First-principles data

| compound | space group | functional | remark | incompressibility [GPa] |
|---|---|---|---|---|
| Cd2Ti2SnO8 | C2/m | SevenNet-0 (machine-learned potential) | doubtful: the cell is unstable against strain in DFT | 125 |
| BaAg2SnSe3Te | #1 | SevenNet-0 (machine-learned potential) | - | 22 |
| La2Pd2AlInGa4 | #25 | HSE06 | - | 85 |
| K2ZrTaO6 | #225 | HSE06 | - | 172 |